Simulation summary

When Rh3CaO4 (Pm-3n) is calculated with HSE06, the DOS near EF (about ±0.4 eV) is 0.427 states/eV per atom.

When a neutral hafnium-on-niobium antisite defect in NbHf5N6 (R32) (calculated in a cell of 48 atoms) is calculated with r2SCAN, the DOS near EF (about ±0.4 eV) is 0.265 states/eV per atom.

When a neutral cobalt-on-platinum antisite defect in Ni3PtCo3Fe (R-3m) (calculated in a cell of 32 atoms) is calculated with r2SCAN, the DOS near EF (about ±0.4 eV) is 0.854 states/eV per atom, the degree of spin polarisation around EF is -69.77 %, the total magnetic moment per cell is 45.38 μ_B and the maximum spin magnetic moment on a single atom is 3.097 μ_B.

When Zn5Co6Hf (Cmmm) is calculated with BEEF-vdW, the DOS near EF (about ±0.4 eV) is 1.117 states/eV per atom.

When Mn substituting for Mg (site 1 of 3) in Ca6Mg5Al (C2/m) (1 in 10) is calculated with PBEsol+SOC, the DOS near EF (about ±0.4 eV) is 0.816 states/eV per atom, the total magnetic moment per cell is 4.095 μ_B, the maximum spin magnetic moment on a single atom is 4.003 μ_B and the maximum absolute local orbital moment is 0.021 μ_B.

When Sc4GeN3 (P63/mmc) is calculated with PBEsol, the DOS near EF (about ±0.4 eV) is 0.188 states/eV per atom.

We ran rVV10 on a cobalt atom occupying a ruthenium lattice site in Al3Ru2 (I4/mmm) (substituted fraction x = 1/10) and found that its DOS near EF (about ±0.4 eV) is 0.301 states/eV per atom.

When a neutral Co vacancy (site 2 of 2) in MoRu4Co3 (Cmm2) (32-atom cell) is calculated with PBEsol, the DOS near EF (about ±0.4 eV) is 1.199 states/eV per atom, the degree of spin polarisation around EF is 0.21 %, the total magnetic moment per cell is 2.703 μ_B and the maximum spin magnetic moment on a single atom is 0.657 μ_B.

We ran optB88-vdW on a neutral calcium-on-iridium antisite defect in Ir3TiCa2 (P63/mmc) (calculated in a cell of 36 atoms) and found that its DOS near EF (about ±0.4 eV) is 0.634 states/eV per atom.

We ran PBEsol on a neutral indium-on-aluminum antisite defect (site 3 of 3) in Al5In (P4/mmm) (calculated in a cell of 54 atoms) (remark: doubtful) and found that its DOS near EF (about ±0.4 eV) is 0.398 states/eV per atom.

We ran PBEsol on Co6IrTa (P4/mmm) and found that its DOS near EF (about ±0.4 eV) is 1.380 states/eV per atom, its degree of spin polarisation around EF is 3.07 % and its maximum spin magnetic moment on a single atom is 0.920 μ_B.

When a neutral Zn vacancy in BaZnGa (Pnma) (24-atom cell) is calculated with HSE12s, the DOS near EF (about ±0.4 eV) is 0.553 states/eV per atom.

We ran PBEsol on a lead atom occupying an aluminum lattice site in AlFe2B2 (P4/mbm) (substituted fraction x = 1/6) and found that its DOS near EF (about ±0.4 eV) is 0.500 states/eV per atom, its degree of spin polarisation around EF is -22.96 %, its total magnetic moment per cell is 13.79 μ_B and its maximum spin magnetic moment on a single atom is 1.197 μ_B.

When Hf substituting for Ti (next to 3 C) in Ti5Al2C2N (R-3m) (1 in 20) is calculated with SOGGA, the DOS near EF (about ±0.4 eV) is 0.389 states/eV per atom.

We ran r2SCAN on a neutral missing germanium atom (5-fold site) in ZnCu4Ca2Ge3 (P-4m2) (calculated in a cell of 30 atoms) and found that its DOS near EF (about ±0.4 eV) is 0.389 states/eV per atom.

When CrTa3 (P4/mmm) is calculated with HSE12s, the DOS near EF (about ±0.4 eV) is 0.953 states/eV per atom.

When a gallium atom occupying a silicon lattice site (site 6 of 6) in Si3C4 (Imm2) (doped with 8.33% gallium) is calculated with PBEsol, the DOS near EF (about ±0.4 eV) is 0.103 states/eV per atom.

We ran rSCAN on Mo3TiC2N2 (P-6m2) and found that its DOS near EF (about ±0.4 eV) is 0.509 states/eV per atom.

When a silver atom occupying a copper lattice site in Al2CuPt3 (P4/mmm) (substituted fraction x = 1/4) is calculated with PBEsol, the DOS near EF (about ±0.4 eV) is 0.306 states/eV per atom.

We ran r2SCAN-L on Sb substituting for Si (8-fold site) in CaNi4Si6 (I-42m) (1 in 18) and found that its DOS near EF (about ±0.4 eV) is 0.367 states/eV per atom.

We ran r2SCAN on a platinum atom occupying a nickel lattice site (12-fold site) in CuAuNi2 (P4mm) (substituted fraction x = 1/16) and found that its DOS near EF (about ±0.4 eV) is 0.763 states/eV per atom, its degree of spin polarisation around EF is -60.56 % and its maximum spin magnetic moment on a single atom is 0.797 μ_B.

When a calcium atom occupying a barium lattice site (site 2 of 2) in 6H-barium ruthenium trioxide (P63/mmc) (substituted fraction x = 1/6) is calculated with r2SCAN, the DOS near EF (about ±0.4 eV) is 0.665 states/eV per atom.

When an iron atom occupying a cobalt lattice site in Ni2CoMn (P4/mmm) (doped with 25% iron) is calculated with r2SCAN, the DOS near EF (about ±0.4 eV) is 0.586 states/eV per atom, the degree of spin polarisation around EF is -44.29 %, the total magnetic moment per cell is 27.64 μ_B and the maximum spin magnetic moment on a single atom is 3.519 μ_B.

We ran r2SCAN on a barium atom occupying a lanthanum lattice site (8-fold site) in IrLa4O7 (C2/m) (substituted fraction x = 1/12) (remark: doubtful: the k-points may have missed a band edge, or a crossing of bands) and found that its DOS near EF (about ±0.4 eV) is 0.304 states/eV per atom.